Simulation summary

We ran RPBE on sigma-5 (210)[001] symmetric tilt grain boundary in fcc Rh with Nb impurity (areal solute density 1/0.81 nm⁻²) (remark: only its sign in r2SCAN was checked against measurements) and found that its Rice-Wang embrittlement energy per solute atom, signed negative for embrittlers and positive for cohesion enhancers, solute at its lowest-energy site on either fracture surface is -0.19 eV.